Calculations on a sheet of SnPtSe4 in C2/m (1 layer) with LDA yield a conduction band minimum below the vacuum level of 4.92 eV.

Calculations on a sheet of PbSnI6 in R3 (2 layers) with LDA yield a conduction band minimum below the vacuum level of 5.59 eV.

Calculations on the (112̄0) surface of S1 Zn1 in R3m, #160 (d_slab = 3.8 Å) with PBE yield a conduction band minimum below the vacuum level of 3.26 eV. Experimentally, S1 Zn1 (phase not stated) has an electron affinity of 3.9 eV (300 K).

With HSE06, we obtain for the (110) surface of O5 Ta2 in Cmmm, #65 (d_slab = 11.1 Å) a conduction band minimum below the vacuum level of 3.73 eV. When O5 Ta2 (phase not stated) is measured, the electron affinity is 3.3 eV.

Calculations on the (110) surface of Al1 As1 (d_slab = 6.1 Å) with HSE06 yield a conduction band minimum below the vacuum level of 4.88 eV. As measured, Al1 As1 (F-43m) has an electron affinity of 3.5 eV (approximate value).

Calculations on the (11-20) surface of Hg4ZnTe5 in R3m (9.1 Å film) with r²SCAN yield a conduction band minimum below the vacuum level of 4.10 eV.

With PBE, we obtain for the (100) surface of Cd2 S1 Se2 Zn1 in I4̄m2, #119 (d_slab = 4.2 Å) a conduction band minimum below the vacuum level of 3.77 eV.

Calculations on the (010) surface of ordered In₀.₅Ga₀.₅N in Cm, #8 (d_slab = 8.4 Å) with PBEsol yield a conduction band minimum below the vacuum level of 4.74 eV.